* gas-phase dissociative electron attachment e⁻ + GeMe3(vinyl) → GeMe2(vinyl)⁻ + CH3: ωB97M-V//ωB97X-D3(BJ) (remark: not checked against measurements) thermochemical threshold energy at 0 K 2.04 eV
* amorphous InGaZnO4 quenched at 3 K/ps, Zn atom (neighbours O at 2.02, 2.04, 2.10 and 2.11 Å; H at 1.76 Å; nearest metal Zn at 2.77 Å; 1.76 Å from the defect) at interstitial H (charge -1; as H on metal; nearest metals Zn at 1.8 Å, In at 2.0 Å, Zn at 2.1 Å, Ga at 3.1 Å and Ga at 3.4 Å): HSE06 ΔSCF on r2SCAN geometries (remark: not checked against measurements; a learned potential made the glass; usually not the lowest form at this charge; includes a lasting rearrangement of the glass; without the cell's charged background, about 0.2 eV higher per unit of positive charge) core-level Zn 2p binding-energy shift (relative to its element's mean in the defect-free film) -0.06 eV
* bilayer-stepped 4H-SiC(000-1), otherwise H-saturated, reaction Cl* + H* → HCl(g) (recombinative desorption) at an atom of a step's edge and a top atom bonded to it (Si-Cl and C-H), 2.62 nm² cell: ωB97M-V//r2SCAN+rVV10 (remark: r2SCAN+rVV10 missed its lab check on barriers; the saddle may be that of another motion) activation barrier 3.75 eV, reverse barrier (from the adsorbed products) 0.04 eV, overall barrier (largest rise from any state to a later one, desorption included) 4.06 eV
* tetragonal (P42/nmc) ZrO2 with Sn on 3.12% of the cation sites and uncompensated vacancies on 1.56% of the O sites, stress-free, one quasi-random Zr31SnO63 cell: DFT-PBEsol (remark: the same calculation in r2SCAN+rVV10 missed its lab check) energy relative to the polar Pca21 phase 18.3 meV per formula unit